Sc5Mo2C7 (Imm2) was studied in r²SCAN, where its energy of formation equals -0.47 eV/atom. NaCu(SO4)F (C2/c) (element: Na) was studied in harmonic phonons (r²SCAN+U, with PBEsol+U's Born charges), where its lowest optical phonon at Γ (negative if imaginary) by r2SCAN+U equals 35 cm⁻¹, its highest phonon at Γ without the LO shift by r2SCAN+U equals 1186 cm⁻¹, its lowest phonon among the waves that double the cell (negative if imaginary) by r2SCAN+U equals 31 cm⁻¹, its most imaginary phonon (negative, or 0 if there is none) by r2SCAN+U equals 0 cm⁻¹, its top of the phonon spectrum by r2SCAN+U equals 1214 cm⁻¹ and its mean phonon frequency by r2SCAN+U equals 424 cm⁻¹.